[BEEF-vdW on rev-vdW-DF2 geometries] clean RuAl(110) surface, ordered monolayer of the sulfonic acid C4H10O3S (R-SO3H → RSO3* + ½ H2, R = butyl) (remark: this kind of calculation missed its lab check; r2SCAN+rVV10's magnetism here may be an artefact): packing density with the lower energy per molecule (3.19 vs. 3.99) = 3.99 molecules/nm²